{"compound": "In2Ga2P3As", "space_group": "R3m", "system": "+3% biaxial strain in the (0001) plane", "method": "PET-OMat-S+D3(BJ) (machine-learned potential)", "volume per atom [Å³ per atom]": 24.6}
{"compound": "BaMgSe2", "space_group": "R-3m", "method": "LAK", "CBM effective mass [m₀]": 0.45}